Simulation summary

| Formula | Space group | System | Method | Remark | Result |
|---|---|---|---|---|---|
| SnSeS | P3m1 | 2 + 2 superlattice | HSE06+D3 | - | V/N 25.1 A^3/atom |
| Co2NbTa2Ti2W | #115 | 1 + 1 superlattice | hybrid DFT (HSE06) | - | formation energy from the elements 0.05 eV per atom |
| rubidium scandium selenide (RbScSe2) | #160 | - | hybrid DFT (HSE06) | - | calculated bandgap 2.44 eV |
| intermetallic Ba2HgSn | #123 | - | AM05 | doubtful: it includes the strain energy of another functional's geometry | formation energy from the elements -0.59 eV per atom |
| yttrium scandium zinc nitride (Y3Sc3Zn2N2) | #166 | 1 + 1 superlattice | PET-MAD-S 1.6 (machine-learned potential) | - | formation energy from the elements -0.98 eV per atom |
| HfSSe | - | nanosheet, two layers, parallel, Se over Hf | PBE0@PBE | - | calculated direct band gap 3.261 eV |
| AgAsIn3SbSe2 | #25 | 3 + 3 superlattice | M06-SX | - | calculated bandgap 0.26 eV |
| nickel aluminum silicide (Ni2AlSi2) | #164 | - | RPA@r²SCAN | - | formation energy from the elements -0.32 eV per atom |
| MoV4 | I4/m | - | EV93 | - | calculated bandgap 0.00 eV |
| yttrium scandium nitride (YScN2) | #129 | 2 + 2 superlattice | hybrid DFT (HSE06) | - | formation energy from the elements -1.95 eV per atom |
| magnesium manganese molybdenum oxide (MgMnMo2O8) | #3 | 1 + 1 superlattice | DFT (PBEsol) | - | magnetic moment 0.42 μB/atom |
| cesium lanthanum cadmium sulfide (CsLaCdS3) | #63 | - | WC | - | median of the energy distribution of optical transitions 5.573 eV |